{"compound": "trigonal Al₄N₃P", "space_group": "P3m1", "system": "neutral V(N) defect (site 1 of 3), 32 atoms/cell", "method": "DFT-PBEsol", "average displacement of first-nearest-neighbor atoms away from the defect site [Å]": -0.115, "largest atomic shift in the host crystal [Å]": 0.462}
{"compound": "WMoSe2Te2", "space_group": "P3m1", "system": "neutral Mo-on-W antisite (site 1 of 2), 36-atom cell", "method": "r²SCAN+rVV10", "average displacement of first-nearest-neighbor atoms away from the defect site [Å]": 0.000, "largest atomic shift in the host crystal [Å]": 0.008}
{"compound": "Pb2SnTiO6", "space_group": "R3m", "system": "neutral Pb vacancy (site 2 of 2), 30-atom cell", "method": "DFT-PBEsol", "average displacement of first-nearest-neighbor atoms away from the defect site [Å]": 0.161, "largest atomic shift in the host crystal [Å]": 0.200}
{"compound": "double perovskite barium zinc tungstate", "system": "neutral V(Ba) defect, 40 atoms/cell", "method": "DFT-r2SCAN", "average displacement of first-nearest-neighbor atoms away from the defect site [Å]": 0.056, "largest atomic shift in the host crystal [Å]": 0.080}
{"compound": "trigonal MoN₄NbTi₂", "space_group": "P3̄m1", "system": "neutral V(N) defect (next to 3 Nb and 3 Ti), 32 atoms/cell", "method": "DFT-r2SCAN", "average displacement of first-nearest-neighbor atoms away from the defect site [Å]": 0.067, "largest atomic shift in the host crystal [Å]": 0.130}
{"compound": "cubic Ag₂AlMg", "space_group": "Fm3̄m", "system": "neutral V(Ag) defect, 32 atoms/cell", "method": "DFT-PBE", "average displacement of first-nearest-neighbor atoms away from the defect site [Å]": -0.096, "largest atomic shift in the host crystal [Å]": 0.199}
{"compound": "orthorhombic Mg₃O₄Zn", "space_group": "Cmmm", "system": "neutral V(Mg) defect (site 1 of 2), 32 atoms/cell", "method": "DFT-PBE", "average displacement of first-nearest-neighbor atoms away from the defect site [Å]": 0.131, "largest atomic shift in the host crystal [Å]": 0.151}
{"compound": "PtSSe", "space_group": "P21/m", "system": "neutral Se vacancy, 24-atom cell", "method": "PBE+D3(BJ)", "average displacement of first-nearest-neighbor atoms away from the defect site [Å]": -0.025, "largest atomic shift in the host crystal [Å]": 0.057}